Formula  Space group  Method  Energy width ΔE of the hyperbolic window [eV]  Average interband contribution to Im(ε) in the 800–2500 nm range
hexagonal Zr<sub>2</sub>MoB<sub>6</sub>  P6/mmm, no. 191  r²SCAN  0.00  28